When a neutral Sn-on-S antisite in RaAg2SnS4 (I222) (32-atom cell, from the pure elements) is calculated with HSE06 (remark: doubtful: it includes the strain energy of another functional's geometry), the defect formation energy is 3.35 eV. When Ti3Nb2Ru5 (P2/m, monoclinic) is calculated with PET-OMAD-S (machine-learned potential) (remark: without LO-TO splitting), the top optical phonon is 301 cm-1. We ran PBEsol on the (11-20) surface of Ta2NbWC2 (P3m1) (9.3 Å film) and found that its calculated band gap is 0.00 eV. When Ge substituting for In in Mg2AgInTe4 (I-42m, tetragonal) (on 1 of 4 sublattice sites) is calculated with PBEsol, the calculated widest gap near the Fermi level is 0.403 eV and the calculated gap between filled and empty levels is 0.000 eV.